DFT results

pristine (0001) facet of Co, ordered monolayer of the thiol C12H23F3S (R-SH → RS* + ½ H2, R = 12,12,12-trifluorododecyl), areal density 3.17 nm⁻², 1-molecule supercell; optB88-vdW on rev-vdW-DF2 geometries (remark: not checked against measurements; uncertain by about 0.2 μB); change in slab spin moment due to the molecular overlayer (ferromagnetic state) -0.8 μB per molecule